We ran r2SCAN molecular dynamics on the recoil ejection of CuN from the surface of N/Cu(111) at a coverage of 6.1 atoms/nm² (kick along the outward normal to the group CuN as a whole with ligands that it shared with its neighbours, which has 5 Cu-Cu, 1 Cu-N and 3 N-Cu bonds to the surface and whose Cu is outermost, 0.66 nm² cell at 0 K) (remark: not checked against measurements) and found that its estimated outward kinetic energy of the ejected Cu atom after a recoil of 8.445 eV is 0.27 eV, its estimated outward kinetic energy of the ejected Cu atom after a recoil of 9.214 eV is 0.83 eV and its estimated outward kinetic energy of the ejected Cu atom after a recoil of 10.59 eV is 2.00 eV.